With r2SCAN, we obtain for indium tantalum sulfide (InTa2S4) (space group Imm2) a N(EF) including spin-orbit coupling of 0.31 per eV per atom.
With r2SCAN, we obtain for scandium palladium antimonide (Sc3Pd12Sb) (space group P4/mmm) a N(EF) including spin-orbit coupling of 0.37 per eV per atom.
With r²SCAN+rVV10, we obtain for La2AuSb (space group Cmcm) a N(EF) including spin-orbit coupling of 0.64 per eV per atom.
With r2SCAN, we obtain for Cr3Ir2N (space group P4132) a N(EF) including spin-orbit coupling of 0.61 per eV per atom and an E_coh with spin-orbit coupling of 4.96 eV/atom.
Calculations on Sc2Pt2InGa3 (space group Cm) with r2SCAN yield a N(EF) including spin-orbit coupling of 0.36 per eV per atom.
Calculations on platinum gallium silicide (PtGaSi) (space group P4/nmm) with r2SCAN yield a N(EF) including spin-orbit coupling of 0.30 per eV per atom.
Calculations on intermetallic Y2RhIrAl4 (space group Amm2) with r2SCAN yield a N(EF) including spin-orbit coupling of 0.60 per eV per atom and an E_coh with spin-orbit coupling of 5.17 eV/atom.
With r2SCAN, we obtain for intermetallic MgHfIr2 (space group P4/mmm) a N(EF) including spin-orbit coupling of 0.09 per eV per atom and an E_coh with spin-orbit coupling of 5.98 eV/atom.
Calculations on barium platinum silicide (Ba2PtSi) (space group Amm2) with r2SCAN yield a N(EF) including spin-orbit coupling of 0.48 per eV per atom.
Calculations on hafnium titanium gallium carbide (Hf2Ti4Ga3C3) (space group C2/c) with r2SCAN yield a N(EF) including spin-orbit coupling of 0.38 per eV per atom.
Calculations on barium strontium tin antimonide (Ba2SrSn2Sb4) (space group C2/m) with r²SCAN+rVV10 yield a N(EF) including spin-orbit coupling of 0.31 per eV per atom.
Calculations on magnesium tin telluride (MgSn4Te5) (space group R-3m) with r²SCAN+rVV10 yield a N(EF) including spin-orbit coupling of 0.007 per eV per atom.
Calculations on intermetallic CaLaPdAu (space group F-43m) with r2SCAN yield a N(EF) including spin-orbit coupling of 0.58 per eV per atom.
Calculations on intermetallic Ta5Co (space group Cmmm) with r2SCAN yield a N(EF) including spin-orbit coupling of 0.91 per eV per atom and an E_coh with spin-orbit coupling of 7.03 eV/atom.
With r2SCAN, we obtain for platinum selenide (PtSe2) (space group Cmcm) a N(EF) including spin-orbit coupling of 0.31 per eV per atom.
With r2SCAN, we obtain for HfZr2NiCu2In3 (space group Amm2) a N(EF) including spin-orbit coupling of 0.41 per eV per atom.